compound; space group; method; formation energy [eV per atom]
C₈H₁₈N₃OP; P1̄, triclinic; r2SCAN+rVV10; -0.23